DFT results

## AlSi₂B₄O₅N₄(OH) in P-1
HSEsol results
computed least direct gap: 5.83 eV
density: 2.48 g/cm³
energy above competing phases: 19 meV/atom

## K₂LuHfO₃N in Pnma
DFT-HSE06 results
computed least direct gap: 4.28 eV

## ordered In₀.₅Al₀.₅F₂ in Cmcm
DFT-r2SCAN results
computed least direct gap: 3.22 eV

## aluminum chromium oxide (AlCrO₃) in R-3
DFT-HSE06 results
computed least direct gap: 5.40 eV
density: 4.66 g/cm³
energy above competing phases: 11 meV/atom

## Sm2LuMnO6 in P21/c
r²SCAN+U results
remark: 4f levels left out
computed least direct gap: 2.10 eV

## gallium oxide (GaO) in Aea2
DFT-HSE06 results
computed least direct gap: 3.02 eV
computed band gap with spin-orbit coupling: 3.02 eV

## KNaZn2H2Te2 in P21/m
r²SCAN+rVV10 results
computed least direct gap: 2.42 eV

## strontium calcium tin telluride (SrCa₂SnTe₄) in I4/mmm
DFT-HSE06 results
computed least direct gap: 1.32 eV
computed band gap with spin-orbit coupling: 1.11 eV

## Sr₃Se₂Br₂ in R-3m
DFT-HSE06 results
computed least direct gap: 4.35 eV

## AuGaS2 in Ibam
HSE06+D3 results
computed least direct gap: 1.32 eV
computed band gap with spin-orbit coupling: 1.20 eV
density: 6.64 g/cm³
energy above competing phases: -9 meV/atom

## bismuth hafnium sulfide (Bi₄Hf₃S₁₂) in C2/m
HSE06+D3 results
computed least direct gap: 1.89 eV
computed band gap with spin-orbit coupling: 1.28 eV
density: 6.47 g/cm³
energy above competing phases: 84 meV/atom

## ordered In₀.₅Ga₀.₅Sb in I-42d
DFT-HSE06 results
computed least direct gap: 0.47 eV
computed band gap with spin-orbit coupling: 0.22 eV
experimental value: In0.5Ga0.5Sb (alloy, F-43m): band gap 0.43 eV, band gap 0.34 eV